Co7Pt [P-3m1] | r²SCAN | largest atomic moment 1.98 μB | magnetisation 1.68 T | size of the spin polarisation at Fermi level 63 % | lead of parallel spins over the best other order 66 meV per magnetic atom